Calculated properties

Q: What does RPBE on rescaled r²SCAN geometries give for fluorine at an interstitial site in Ta₂N (P3̄1m) (most stable position, F coordination: 4 Ta + 3 N, F precursor: HF, by-product: H₂) (remark: not checked against measurements)?
A: The solution energy (without zero-point energy) is 3.01 eV and the solution energy (with zero-point energy from r2SCAN) is 2.99 eV.